Calculated properties

When Sr2Cu(101) (I4/mcm) (10.3 Å film) is calculated with HSEsol (remark: doubtful: it includes the strain energy of another functional's geometry), the surface energy is 0.4 J/m². We ran GAM on ZrNi2Sn(11-20) (P63/mmc) (10.6 Å film) and found that its density of states within about 0.2 eV of the Fermi level is 0.761 states/eV per atom. When Hf2TaRh3Zn6 (Cmm2) is calculated with PBEsol, the formation energy is -0.3 eV per atom. When Ra4Mg4SbP3H4 (P3m1) is calculated with HSE06, the volume is 24 Å³ per atom. When a two-dimensional (2D) nanosheet of Ca2PbBr6 is calculated with GAM, the ionization potential is 6.9 eV. When SrO2(100) (Immm) (14.7 Å film) is calculated with PBEsol, the surface energy is 0.8 J/m². When the (110) surface of MgHN (Ama2) (7.0 Å film) is calculated with HSE06, the calculated smallest direct gap is 3.323 eV. We ran r2SCAN on Mo2WPt6Ni3 (Cmmm) and found that its formation energy is -0.2 eV per atom. We ran HSE06 on Zn2HgIn3P3S3 (Cm) and found that its calculated band gap is 1.4 eV. We ran r2SCAN on BaZnO2(010) (Pna21) (3.7 Å film) and found that its electron affinity is 1.1 eV. When L12 TaCo3(311) (4.3 Å film) is calculated with PBEsol, the density of states within about 0.2 eV of the Fermi level is 1.359 states/eV per atom, the spin polarisation near the Fermi level is -43.48 % and the largest spin moment on one atom is 1.282 μB. We ran r2SCAN on Nb6Mo5Rh (Immm) and found that its density of states within about 0.4 eV of the Fermi level is 0.560 states/eV per atom. When the (110) surface of CrRu5Al4 (P4/mmm) (8.4 Å film) is calculated with r2SCAN, the mean distance to the nearest neighbour is 2.546 Å, the distance between the film's outermost nuclei is 6.362 Å and the shortest distance between two atoms is 2.501 Å. When InAu2Sb (P4/mmm) is calculated with rev-vdW-DF2, the density of states within about 0.2 eV of the Fermi level is 0.399 states/eV per atom and the mean Fermi velocity is 10.60 10⁵ m/s. We ran MS1 on the (110) surface of MoRu3Si2 (P4/mmm) (8.1 Å film) and found that its work function is 4.7 eV. We ran HSE06 on Sc4RuPd3(110) (P4/mmm) (4.5 Å film) (remark: doubtful: it includes the strain energy of another functional's geometry) and found that its surface energy is 1.5 J/m².